Calculated properties

r²SCAN+D3(BJ) gives a 2D sheet of tungsten molybdenum sulfide WMo4S10 [Cm, #8] (1 ML) an energy of cleavage of 0.45 J/m².